{"formula": "the aqueous conversion of [Co(C2H8N2)3]²⁺ (octahedral, quartet, ligand bound by 6 amine N) to [Co(C2H8N2)3]²⁺ (octahedral, doublet, ligand bound by 6 amine N)", "case": "ligand, in any protonation state: ethylenediamine", "xc": "ωB97M-V/SMD//B3LYP-D4 with no outer waters", "remark": "not checked against measurements", "standard Gibbs free energy change at 25 °C [kJ mol⁻¹]": 33.9}
{"formula": "tetragonal germanium dioxide", "case": "Cd incorporated on the Ge sublattice, most favourable atomic arrangement for each defect charge", "xc": "DD-r²SCAN", "remark": "not checked against measurements", "relaxation volume in charge state 0 [Å³]": 9.6}
{"formula": "bare anatase TiO2(001)", "case": "recoil ejection of O from the surface, T = 0 K, cell area A = 1.28 nm², E_recoil = 10.17 eV, outward and ⊥ surface, O bound to 2 substrate Ti atoms, height −0.01 Å relative to the topmost atom, single trajectory", "xc": "r²SCAN molecular dynamics", "height of the O atom above its initial position at 59.25 fs [angstrom]": 3.56, "height of the O atom above its initial position at 73.99 fs [angstrom]": 4.01}
{"formula": "Ge at the Σ9 symmetric tilt boundary with GB plane (221) and tilt axis [1-10] in bcc Mo", "case": "one solute per 0.89 nm² of boundary area", "xc": "PBEsol", "remark": "the same calculation in r2SCAN missed its lab check", "segregation energy at the most stable site, relative to a substitutional site in bulk Mo (negative = favorable segregation) [eV]": -1.08}
{"formula": "single chromium atom on the (100) face of silver", "xc": "transition-state theory on PBEsol with r²SCAN+rVV10's prefactor", "remark": "the same calculation in r2SCAN+rVV10 missed its lab check on barriers", "adatom hop rate per path along the easy diffusion direction at 25 °C [s⁻¹]": 2300, "adatom hop rate per path along the easy diffusion direction at 100 °C [s⁻¹]": 160000, "adatom hop rate per path along the easy diffusion direction at 250 °C [s⁻¹]": 2.1e+07, "adatom hop rate per path along the easy diffusion direction at 400 °C [s⁻¹]": 3e+08}
{"formula": "the reaction CH3CHCH2* → CH2CHCH2* + H* on Si-terminated PtSi(011) (axes b < a < c) precovered with 15.8 Si per nm²", "case": "1.58 nm² cell", "xc": "rev-vdW-DF2", "remark": "this method missed its lab check on clean surfaces' barriers; the surface itself rearranges; the layer rearranges into a lower form than its reference; an adsorbed state may be short-lived; the barrier may be too high, as the path starts above the reactants' lowest state; the search may have missed a lower arrangement of the layer", "transition-state energy relative to the separately adsorbed products [eV]": 1.84}
{"formula": "4H-silicon carbide", "sg": "P63mc", "case": "complex of Ti incorporated on the Si sublattice and P incorporated on the C sublattice, on the quasi-cubic site of C and the quasi-cubic site of Si, net spin 0 μB at charge +1 and 1 μB at charge 0", "xc": "HSE06", "remark": "such energies were too low in their lab check", "vertical PL energy, conduction band electron captured by the defect at q = +1 [eV]": 0.42, "vertical photoionisation energy for electron release from charge state 0 [eV]": 1.18, "vertical emission energy for radiative hole capture at charge state 0 [eV]": 1.96, "E_opt (vertical), hole photoionization to the valence band from charge +1 [eV]": 2.72}
{"formula": "Ta2N", "sg": "P-3m1", "case": "free-standing 0.46 nm diameter [0001] nanowire, 6 atoms per repeat, as Ta4N2, 300 K, current along the wire", "xc": "PBEsol on rescaled r²SCAN geometries", "remark": "not checked against measurements", "ballistic conductance G_b [G₀]": 1.68, "ballistic Landauer conductance per cross-sectional area G/A [×10¹⁵ S/m²]": 0.802, "ballistic conductance per unit area normalised by its bulk value": 0.880, "σ/σ_bulk in the constant relaxation time approximation with τ = τ_bulk": 0.545, "percentage of ballistic conductance carried by majority-spin electrons [%]": 70}
{"formula": "clean (110) facet of NiAl", "case": "ordered monolayer of the thiol C11H22S (R-SH → RS* + ½ H2, R = undec-10-enyl), molecular coverage 3.46 nm⁻², 2 per periodic cell", "xc": "rev-vdW-DF2", "number of gauche defects in the chains [per cell]": 0, "average number of bonds between adsorbate and surface, N_b [per molecule]": 2, "average S–Ni bond length (molecule–surface) [angstrom]": 2.29, "average S–Al bond length (molecule–surface) [angstrom]": 2.37}
{"formula": "triniobium aluminide", "sg": "Pm-3n", "case": "C_Nb-derived rearranged defect", "xc": "r²SCAN + defect scattering theory", "remark": "not checked against measurements; the lattice has imaginary phonons in one or more functionals; may not be converged with the cell's size; a host atom left its site as it relaxed; may depend on the cell's size", "residual resistivity per atomic percent in the dilute limit [μΩ cm per at.%]": 63.9}
{"formula": "amorphous phase of In-Ga-Zn-O with 5:1:3 cation stoichiometry", "case": "Zn atom (bonded to 4 O at 1.93 to 2.02 Å), defect-free quenched configuration #5", "xc": "LAK on r²SCAN geometries", "remark": "such values missed their lab check; a learned potential made the glass; the sign means little, as η is near 1", "electric quadrupole interaction constant C_Q(⁶⁷Zn) [MHz]": -22.4}
{"formula": "Zn-Zr co-doped h-BN-like AlN (16.7% Zn, 16.7% Zr of cation sites), constrained to be planar", "case": "in-plane lattice fixed to that of wurtzite (0001) at -2% biaxial strain, one Al32Zn8Zr8N48 special quasirandom structure", "xc": "r²SCAN+rVV10", "average Bader charge of Al [e]": 2.51, "average Bader charge of Zn [e]": 1.08, "average Bader charge of Zr [e]": 2.29, "average Bader charge of N [e]": -2.24}
{"formula": "the reaction SiHCl3* → SiHCl2* + Cl* on Si-terminated tetragonal MoSi2(112) precovered with 4.0 PF3 per nm²", "case": "1.24 nm² cell", "xc": "harmonic transition-state theory on rev-vdW-DF2", "remark": "this method missed its lab check on clean surfaces' barriers; an adsorbed state may be short-lived; the layer has a lower arrangement that the search missed; the search may have missed a lower arrangement of the layer; only an estimate, as no saddle converged", "log10 of the rate constant of the forward reaction in s⁻¹ at 200 °C": 4.6, "log10 of the rate constant of the forward reaction in s⁻¹ at 300 °C": 5.8, "log10 of the rate constant of the forward reaction in s⁻¹ at 400 °C": 6.6}
{"formula": "clean Al(100) surface after addition of 12.6 F/nm²", "case": "recoil ejection of F from the surface, T = 0 K, cell area A = 1.27 nm², E_recoil = 9.717 eV, outward and ⊥ surface, outermost F bound to 2 substrate Al atoms, single trajectory", "xc": "r²SCAN molecular dynamics", "remark": "the fragment may still share charge with the slab where its flight was stopped", "maximum restoring force on the F atom [eV/Å]": 4.36, "displacement of F along the outward surface normal at the maximum restoring force [angstrom]": 0.63, "trajectory angle to the surface normal upon detachment of the fluorine [°]": 0, "surface-parallel component of the F kinetic energy at escape [eV]": 0.00, "instantaneous kinetic energy of the substrate atoms as the F breaks clear [eV]": 0.83, "maximum substrate atom displacement at the moment of F escape [angstrom]": 0.59}
{"formula": "zinc-blende GaAs", "sg": "F-43m", "case": "interstitial W, charge +1, spin 1/2, about C3v symmetry, nucleus: Ga with 4 As at 2.40 to 2.59 Å and 1 W at 2.58 Å, 2.58 Å from the atom with the most spin, mean of 3 alike", "xc": "r²SCAN on HSE06 geometries", "Voronoi spin population of the atom [electrons]": 0.005}
{"formula": "bare Cu(100)", "case": "C atom (bonded to O and 2 C, and to Cu of the surface; C-O 1.44 Å, C-C 1.47 to 1.51 Å, C-surface Cu 2.00 Å) of intact adsorbed hexafluoroacetylacetone (enol), coverage 0.99 per nm²", "xc": "r²SCAN ΔSCF on r²SCAN+rVV10 geometries", "remark": "not checked against measurements", "core-level C 1s binding-energy shift (relative to C bonded to O and 2 C in gaseous Hhfac, 1.31, 1.36 and 1.52 Å from its heavy neighbours, after adding the adsorbate-free surface's work function) [eV]": -4.33, "initial-state part of the C 1s shift (relative to C bonded to O and 2 C in gaseous Hhfac, 1.31, 1.36 and 1.52 Å from its heavy neighbours, after adding the adsorbate-free surface's work function) [eV]": -1.35, "final-state (screening) part of the C 1s shift (relative to C bonded to O and 2 C in gaseous Hhfac, 1.31, 1.36 and 1.52 Å from its heavy neighbours, after adding the adsorbate-free surface's work function) [eV]": -2.98}
{"formula": "wurtzite gallium nitride", "sg": "P63mc", "case": "Au incorporated on the Ga sublattice, charge 0, spin 1, about Cs symmetry, nucleus: Ga with 4 N at 1.93 to 1.96 Å, 3.12 Å from the atom with the most spin, mean of 2 alike", "xc": "DD-PBE0 on HSE06 geometries", "remark": "the ground state is unsure", "C_Q(⁶⁹Ga) [MHz]": 6.01, "Voronoi spin population of the atom [electrons]": 0.005}
{"formula": "a-Ga-Zn-O (cation ratio Ga:Zn = 5:1)", "case": "O atom (bonded to 3 Ga; 2.69 Å from the defect) at an O vacancy holding two H (charge +2; as one H on metal and a hydroxyl; the missing O was bonded to 2 Ga and 1 Zn; nearest metals Ga at 1.8 Å, Ga at 2.1 Å, Zn at 2.5 Å, Ga at 2.9 Å and Ga at 3.1 Å)", "xc": "HSE06 on r²SCAN geometries", "remark": "such values missed their lab check; a learned potential made the glass", "nuclear quadrupole coupling constant C_Q of ¹⁷O [MHz]": 6.50}
{"formula": "zinc-blende gallium phosphide", "sg": "F-43m", "case": "B at an interstitial site, +1 charge state, 1 × 10²⁰ defects per cm³, excluding phonon scattering by free carriers", "xc": "PBEsol (partly with r²SCAN force constants) + T-matrix and Boltzmann transport", "remark": "the same calculation in r2SCAN missed its lab check on dopants that give free carriers; the defect's scattering is probably a little low; from a small supercell, whose images affect the defect strongly", "average rate of phonon scattering by defects at 0.5 THz [ns⁻¹]": 0.15, "average rate of phonon scattering by defects at 1 THz [ns⁻¹]": 5.8, "average rate of phonon scattering by defects at 1.5 THz [ns⁻¹]": 130, "average rate of phonon scattering by defects at 2 THz [ns⁻¹]": 78, "average rate of phonon scattering by defects at 3 THz [ns⁻¹]": 65}
{"formula": "polar orthorhombic (Pca21) ZrO2 with Y on 9.38% of the cation sites and V on 9.38% of the cation sites", "case": "stress-free, one quasi-random Zr26Y3V3O64 cell, uniform polarization reversal through the tetragonal structure", "xc": "r²SCAN+rVV10", "remark": "the polar phase is strongly distorted", "volume per cation site at the transition state [Å³]": 34.25, "computed bandgap (at the transition state) [eV]": 2.5}
{"formula": "CoSi2", "sg": "Fm-3m", "case": "randomly placed Cl atoms on Co sites, 12.1 per 100 lattice sites, or 36% of the Co sites", "xc": "PBEsol", "remark": "the lattice partly rebuilt itself on relaxing; a cell changed shape, which a film might not allow; not fully relaxed", "Fermi-level DOS per atom [states/(eV atom)]": 0.26}
{"formula": "p(2×2)-O on Ru(0001) at a quarter monolayer in hcp hollows", "case": "band of the skeletal bend at N bonded to two C, Hf and Ru (one mode per cell) at the reacting site after the step Hf(NMe2)4 → Hf(NMe2)3* + NMe2*, cell area 1.0 nm²", "xc": "rev-vdW-DF2", "remark": "such values missed their lab check in r2SCAN+rVV10; the product may have lower forms", "ν̃_harm [cm-1]": 430}
{"formula": "diamond-cubic germanium", "case": "Mn at an interstitial site, at the measured lattice, charge +1, spin 2, about C3v symmetry, nucleus: Ge with 4 Ge at 2.43 to 2.53 Å and 1 Mn at 2.88 Å, 2.88 Å from the atom with the most spin, mean of 3 alike", "xc": "HSE06", "Voronoi spin population of the atom [electrons]": -0.033, "s contribution to the site's PAW-sphere spin magnetisation [electrons]": 0.001, "N_p↑ − N_p↓ in the atom's PAW sphere [electrons]": -0.019, "N_d↑ − N_d↓ in the atom's PAW sphere [electrons]": 0.001}
{"formula": "gaseous CuCp(NMe3)", "case": "name: (cyclopentadienyl)(trimethylamine)copper", "xc": "G0W0@ωB97X-D3(BJ)//ωB97X-D3(BJ)", "remark": "not checked against measurements", "binding energy of occupied level 19, counted from the highest, with levels of like energy grouped [eV]": 25.7, "binding energy of occupied level 20, counted from the highest, with levels of like energy grouped [eV]": 29.7}
{"formula": "the reaction CH2CNHCH* → CH2CNHC* + H* on Ni(111)", "xc": "harmonic transition-state theory on optB88-vdW//rev-vdW-DF2", "remark": "the same calculation in rev-vdW-DF2 missed its lab check on barriers", "log10 of the rate constant of the forward reaction in s⁻¹ at 200 °C": 5.6, "log10 of the rate constant of the forward reaction in s⁻¹ at 300 °C": 6.9, "log10 of the rate constant of the forward reaction in s⁻¹ at 400 °C": 7.9, "log10 of the reverse rate constant in s⁻¹ at 300 °C, per site at unit coverages": 7.4}
{"formula": "intermediate in the aqueous oxidation of the Si-As bond of SiF3-AsH2 (a cluster model of arsenic-doped silicon) by HO2⁻", "case": "3 further explicit waters, etchant at 1 mol/L, multistep oxidation; at this point: adduct", "xc": "B3LYP-D4/C-PCM", "length of the Si–As bond to the leaving group [angstrom]": 2.400, "d(Si–O) of the new bond [angstrom]": 1.771, "entering group–reaction centre–leaving group bond angle [°]": 86}
{"formula": "a-In-Zn-O (cation ratio In:Zn = 1:2)", "case": "O atom (bonded to 1 In and 3 Zn at 1.99 to 2.23 Å), defect-free quenched configuration #6", "xc": "LAK on r²SCAN geometries", "remark": "such values missed their lab check; a learned potential made the glass", "nuclear quadrupole coupling constant C_Q of ¹⁷O [MHz]": 4.07}
{"formula": "amorphous In-Ga-Zn oxide (In:Ga:Zn = 2:3:1)", "case": "Ga atom (bonded to 4 O; 3.50 Å from the defect) at interstitial H (charge +1; as a hydroxyl; nearest metals Ga at 2.4 Å, Ga at 2.5 Å, In at 2.7 Å, Ga at 2.9 Å and Ga at 3.0 Å)", "xc": "HSE06 on r²SCAN geometries", "remark": "such values missed their lab check; a learned potential made the glass", "⁷¹Ga NMR quadrupolar coupling parameter C_Q [MHz]": 8.9}
{"formula": "rock-salt MgO with 1 Sc for Mg and 1 N for O in 16 formula units", "case": "lowest arrangement found, stress-free, space group I4mm", "xc": "HSE06 on r²SCAN+rVV10 geometries", "remark": "not checked against measurements", "computed bandgap [eV]": 5.7}
{"formula": "a shorted capacitor of polar (Pca21) ZrO2 (111) between Ru(0001) electrodes", "case": "6 cation planes thick, hcp Ru strained to fit the film, abrupt single-domain model, polarization counted from cubic fluorite, with 1/2 O added for each outermost cation at its top interface, polarized away from the top interface", "xc": "r²SCAN+rVV10", "remark": "not checked against measurements", "P_⊥ (E = 0, mid-film structure, vs. cubic fluorite) [μC/cm2]": 28.9, "dielectric displacement at the film centre [μC/cm2]": 28.1, "out-of-plane strain at the film centre with respect to bulk constrained to the same in-plane lattice [%]": 0.0, "bulk value of the average out-of-plane cation–anion polar shift [angstrom]": 0.17}
{"formula": "OH-terminated monoclinic ZrO2(001) (7.5 bridging OH nm⁻²)", "case": "band of the antisymmetric Si-C stretch of CH3 bonded to Si (mixed with the rock of CH3 bonded to Si; one mode per cell) at the reacting site after the step O-H* + SiMe3(NMe2) → O-SiMe3* + HNMe2, cell area 1.1 nm²", "xc": "rev-vdW-DF2", "remark": "the product may have lower forms", "bond length averaged over the stretching bonds [angstrom]": 1.878}
{"formula": "amorphous phase of In-Ga-Zn-O with 3:2:1 cation stoichiometry", "case": "O atom (bonded to 2 In and 1 Ga at 1.81 to 2.14 Å), defect-free quenched configuration #7", "xc": "LAK on r²SCAN geometries", "remark": "such values missed their lab check; a learned potential made the glass", "nuclear quadrupole coupling constant C_Q of ¹⁷O [MHz]": 4.83}